Computed values

## U2Zr6P9 (P-31m)
DFT (r2SCAN) results
crystallographic density D_x: 6.19 g/cm3
energy relative to the most stable decomposition products: 51 meV atom⁻¹
cohesive energy of the solid: 5.84 eV per atom
Fermi-level density of states: 0.57 per eV per atom

## LaInSb (P4/nmm)
r2SCAN+rVV10 results
bulk elastic modulus: 52 GPa

## Mg2HfTi2CN4 (R3m)
DFT (PBEsol) results
V/N: 10.3 Å³ per atom

## CsPr3Ru6Ir2Si6Sb2(001) slab (P-4m2)
RPBE results
RPBE ΔE_ads(*O): 0.69 eV

## Ca2Al6O11 (C2/m), (110) surface
DFT (r2SCAN) results
γ_surf: 1.18 J/m^2

## Hg3CdZn4Se8 (P-4)
r2SCAN+rVV10 results
shallow-donor binding energy in the hydrogenic effective-mass approximation: 4.6 meV
donor Bohr radius: 112.1 Å
static relative permittivity ε_r screening a point charge: 14.0

## Nd2Fe9Al8 (R-3m)
DFT (r2SCAN) results
ΔH_f: -0.27 eV per atom

## Nb2WSi2 (P4/mbm)
DFT (r2SCAN) results
elastic shear modulus: 133 GPa
modulus of elasticity in tension: 335 GPa

## Ca3IrN (Pnma)
DFT (r2SCAN) results
elastic shear modulus: 36 GPa
modulus of elasticity in tension: 92 GPa

## Ti4Re2OsPd(221) slab (P4/mmm)
DFT (r2SCAN) results
γ_surf: 2.93 J/m^2

## InPO4 (indium phosphate) (P2_1/c)
hybrid DFT (HSE06) results
theoretical band gap: 4.76 eV
measured: InPO4 (orthorhombic, Cmcm): band gap 4.5 eV

## double perovskite Sr2CoUO6
r2SCAN+U results
ΔH_f: -2.95 eV per atom

## CaBe8N6 (C2/m)
r2SCANh results
ΔH_f: -1.19 eV per atom

## Al34(NH)4(NH2)N31 (Cm)
DFT (r2SCAN) results
bulk elastic modulus: 187 GPa

## ordered Cd0.8Zn0.2O(11-20) slab (R3m)
DFT (r2SCAN) results
valence band maximum below the vacuum level: 5.76 eV

## Zr3AsSe (Pnma)
DFT (r2SCAN) results
V/N: 20.0 Å³ per atom

## CrMoO3 (R-3)
r2SCAN+U results
V/N: 10.8 Å³ per atom

## NaCa3CoO6 (C2/c)
DFT (r2SCAN) results
elastic shear modulus: 56 GPa
modulus of elasticity in tension: 140 GPa

## BeWO4N2 (P6_3mc)
G₀W₀@r2SCAN, before the exciton results
one-shot GW bandgap before subtracting the exciton binding energy: 7.87 eV

## Li2Mg2W2O9 (P3c1)
DFT (r2SCAN) results
crystallographic density D_x: 6.06 g/cm3
energy relative to the most stable decomposition products: 13 meV atom⁻¹
cohesive energy of the solid: 5.78 eV per atom

## ordered RhIn0.8Al0.2 (P2/m)
DFT (r2SCAN) results
bulk elastic modulus: 176 GPa

## Ta2WMo2O14 (P1)
hybrid DFT (HSE06) results
theoretical minimum direct band gap: 3.95 eV
theoretical band gap with SOC: 3.82 eV

## Cs3Ga3C16 (P6/mmm)
r2SCAN+rVV10 results
elastic shear modulus: 49 GPa
modulus of elasticity in tension: 121 GPa

## Zn4Be12Se15 (I-43m)
r2SCAN+rVV10 results
ΔH_f: -0.84 eV per atom